amorphous Ga-Zn oxide (Ga:Zn = 5:1), O atom (bonded to 2 Ga and 1 Zn; 3.99 Å from the defect) at an O vacancy (charge +2; the missing O was bonded to 3 Ga and 1 Zn; nearest metals Ga at 1.9 Å, Ga at 2.3 Å, Zn at 2.5 Å, Ga at 2.8 Å and Ga at 3.0 Å) by r2SCAN (remark: not checked against measurements; a learned potential made the glass; includes a lasting rearrangement of the glass; without the cell's charged background, about 0.2 eV higher per unit of positive charge; with the core hole its sign may differ) → initial-state O 1s binding-energy shift (relative to its element's mean in the defect-free film) 0.20 eV, initial-state O 1s binding-energy shift (relative to the same atom without the defect) 0.05 eV